With PBEsol on HSE06 geometries, we obtain for H at an interstitial site in alpha-GaN (charge 0, spin 1/2, about C3v symmetry, nucleus: Ga with 4 N at 1.95 Å, 3.97 Å from the atom with the most spin, mean of 3 alike) (remark: this charge is never the stable one; rough, as it's sensitive to the k-mesh; the isotropic part lacks core polarization) an A<sub>iso</sub>(⁶⁹Ga) of 15.0 MHz and a b(⁶⁹Ga) (axial hf term, A∥ = a + 2b) of 1.16 MHz.
With PBEsol on HSE06 geometries, we obtain for a substitutional Li impurity at the Zn site in ZnGaInO<sub>4</sub> (P2/m, #10) (Ga and Zn ordered in rows, charge +1, spin 1, about C1 symmetry, nucleus: Ga with 4 O at 1.84 to 1.87 Å, 2.66 Å from the atom with the most spin) (remark: the isotropic part lacks core polarization) an A<sub>iso</sub>(⁶⁹Ga) of -12.3 MHz and a b(⁶⁹Ga) (axial hf term, A∥ = a + 2b) of -0.10 MHz.